Computed values

compound; system; method; remark; result
theta-alumina; vacancy–magnesium complex (V(Al)–Mg(Al)), at the global minimum of its migration energy profile; HSE06; "a rival form or path lies close; the pair may not be bound; not checked against measurements"; "minimum eigenvalue of the elastic dipole tensor P(q = -4), electron chemical potential at the VBM (positive for a defect that expands the host) -7.1 eV; middle eigenvalue of the elastic dipole tensor, charge state -4, EF at the valence band maximum (positive for lattice expansion) 8.1 eV; P1 in the -4 charge state for EF = Ev (elastic dipole principal values ordered P1 ≥ P2 ≥ P3, positive for dilatation of the crystal) 19.6 eV"
bare molybdenum(110); "MoO2Cl2 adsorbed on a full inhibitor layer of hexafluoroacetylacetone (enol) (bound by Hhfac → C5HO2F6* + ½ H2; 2.6 per nm²), less one molecule per cell,, 1.54 nm² periodic slab model"; r2SCAN+rVV10; not checked against measurements; molecular ΔE_ads (negative for binding) -3.99 eV
aqueous-phase hydrolytic Si–Cl bond scission facilitated by HF in the SiH(SiH3)2–Cl cluster representing a halogen-etched Si surface; 3 extra explicit H2O, [etchant] = 1 M, associative pathway; ωB97M-V/SMD//B3LYP-D4; "this method missed its lab check; no saddle was found, so a constrained structure stands in for it"; electronic energy of the first transition state (Si-O bond formation) relative to the separated reactants -19.3 kJ/mol
hydrolytic Si–N bond scission by H3O⁺ in aqueous acid for silicon oxynitride modeled as the Si(OSiH3)2(OH)-NHSiH3 cluster; 3 extra explicit H2O, [etchant] = 1 M, associative pathway; r2SCAN-D4/SMD//B3LYP-D4; "this method missed its lab check; ωB97M-V's Si-N barriers are far below those from measured etch rates"; "activation free energy at 25 °C (largest rise from the reactants or any earlier minimum) 49.7 kJ/mol; per-bond log10 TST rate (rate in s⁻¹) for 1 M etchant at T = 25 °C 4.1"
wurtzite aluminum nitride; hydrogen–boron complex (H(i)–B(Al)), most stable geometry for each charge state; HSE06; not checked against measurements; "formation energy change ΔE_form at the VBM for defect charge -1 and a -1.5% hydrostatic change in cell volume -40 meV; formation energy change ΔE_form at the VBM for defect charge -1 and a +1.5% hydrostatic change in cell volume 34 meV; change in defect formation energy at -2% biaxial strain in the (001) plane for charge state -1, with the Fermi level at the VBM 126 meV; change in defect formation energy at +2% biaxial strain in the (001) plane for charge state -1, with the Fermi level at the VBM -200 meV; change in defect formation energy at -1% strain under uniaxial stress along [100] for charge state -1, most favorable orientation, Fermi level at the VBM -34 meV; change in defect formation energy at +1% strain under uniaxial stress along [100] for charge state -1, most favorable orientation, Fermi level at the VBM -66 meV"
oxygen vacancy complexed with nitrogen in the vicinity of the interface of amorphous Al2O3 with bixbyite-type In2O3(001); depth into In2O3 (bixbyite) from interface 1: 2.4 Å; HSE06; "one site in one model; this method missed its lab check"; "thermodynamic charge transition level ε(+3/0) above the valence-band maximum of bixbyite In2O3 1.57 eV; thermodynamic charge transition level ε(0/-1) above the valence-band maximum of bixbyite In2O3 1.86 eV"
isolated neutral Be–Tc atom pair; lowest unrestricted SCF solution located; scalar-relativistic MP2; "less sure, as one determinant describes the pair poorly; unlike r2SCAN's"; 2M_S at R = 2 Å 5
RuCp2 adsorbed on Ru(0001) precovered with 5.0 O per nm²; periodic surface cell of 1.59 square nanometres; optB88-vdW//rev-vdW-DF2; the same calculation in rev-vdW-DF2 missed its lab check on clean surfaces; "Ead (negative = bound) -1.11 eV; ΔΔE_ads vs. clean surface (positive = weaker binding) -0.03 eV"